{"formula": "α-cristobalite silica", "sg": "P41212", "xc": "PBE", "formation enthalpy [eV/atom]": -2.59, "measured": "formation enthalpy -907.8 kJ/mol (alpha cristobalite, 298 K)"}
{"formula": "ordered Al0.25Ga0.75Te0.375Se0.375S0.25", "sg": "Pm", "xc": "PBE+D3(BJ)", "formation enthalpy [eV/atom]": -0.50}
{"formula": "TaSiC2", "sg": "R3m", "case": "(11-20) facet, 6.4 Å thick layer", "xc": "optB88-vdW", "valence band maximum below the vacuum level [eV]": 4.55}
{"formula": "MnCdSeTe", "sg": "R3m", "case": "(11-20) facet, 6.5 Å thick layer", "xc": "PBEsol", "remark": "not the ground state", "maximum site-projected spin moment [μB]": 4.185}
{"formula": "2H-silicon carbide", "sg": "P63mc", "case": "(10-10) facet, 10.7 Å thick hydrogen-passivated film", "xc": "PBEsol", "valence band maximum below the vacuum level [eV]": 4.95}
{"formula": "TiHfCN", "sg": "R-3m", "case": "B substituting for C, 25% B", "xc": "PBEsol", "density of electronic states g(E) within roughly 0.4 eV on either side of the Fermi level [states/eV per atom]": 0.362}
{"formula": "α-yttrium trialuminide", "xc": "PBEsol", "density of electronic states g(E) within roughly 0.4 eV on either side of the Fermi level [states/eV per atom]": 0.335}
{"formula": "beta-mercury sulfide", "case": "substitutional Te impurity at the S site (TeS), site fraction 1/16", "xc": "LDA", "substitution energy [eV]": 0.42}